{"compound": "amorphous HfO2 with 6.7 OH per nm²", "system": "Hf atom (in C6H18HfN3; bonded to 3 N, and to 2 O of the surface) of the adsorbed product of the step O-H* + Hf(NMe2)4 → O-Hf(NMe2)3* + HNMe2, coverage 0.84 per nm²", "method": "r2SCAN ΔSCF on r2SCAN+rVV10 geometries", "remark": "its lab check passed, but had no case like this; one small patch, and a learned potential made the glass; the product may have lower forms; less sure for a transition metal in a compound", "core-level Hf 4f7/2 binding-energy shift (relative to the substrate's own line) [eV]": -0.54, "initial-state part of the Hf 4f7/2 shift (relative to the substrate's own line) [eV]": -0.67, "final-state (screening) part of the Hf 4f7/2 shift (relative to the substrate's own line) [eV]": 0.13}
{"compound": "OH-terminated amorphous SiO2 (4.1 OH nm⁻²)", "system": "Hf atom (in C3H8HfN; bonded to N, and to 4 O of the surface) of the adsorbed product of the step O-H* + (O)2Hf(NEtMe)2* → (O)3Hf(NEtMe)* + HNEtMe (earlier: Hf(NEtMe)4 binds at O-H and loses NEtMe as HNEtMe, then the grafted group loses NEtMe as HNEtMe to another O-H), adsorbed at an areal density of 0.69/nm²", "method": "r2SCAN ΔSCF on r2SCAN+rVV10 geometries", "remark": "not checked against measurements; one small patch, and a learned potential made the glass; the surface is metastable, as it has a lower form; the product may have lower forms; less sure for a transition metal in a compound", "core-level Hf 4f7/2 binding-energy shift (relative to Hf bonded to 4 N in gaseous Hf(NEtMe)4) [eV]": 2.30, "initial-state part of the Hf 4f7/2 shift (relative to Hf bonded to 4 N in gaseous Hf(NEtMe)4) [eV]": 2.44, "final-state (screening) part of the Hf 4f7/2 shift (relative to Hf bonded to 4 N in gaseous Hf(NEtMe)4) [eV]": -0.14}